Calculated properties

Formula  Space group  Case  Functional  Remark  Atomic spin population (Voronoi partitioning) [electrons]
4H-SiC  P63mc  Mg on Si's site, 4H polytype, charge +1, spin 3/2, on the quasi-cubic site of Si, about C3v symmetry, nucleus: Si with 4 C at 1.88 to 1.89 Å, 2.93 Å from the atom with the most spin  DD-PBE0 on HSE06 geometries  -  -0.003
monoclinic HfO2  P21/c  Fe on Hf's site, charge +2, spin 3, about C1 symmetry, nucleus: Fe with 6 O at 1.80 to 2.21 Å, part of the defect and with the most spin  r2SCAN on HSE06 geometries  a lower, rearranged state exists  3.436
diamond cubic Si  Fd-3m  Zn on Si's site next to interstitial Cu, charge 0, spin 1/2, about Cs symmetry, nucleus: Si with 4 Si at 2.36 to 2.37 Å, 2.36 Å from the atom with the most spin, mean of 2 alike  r2SCAN on HSE06 geometries  -  0.028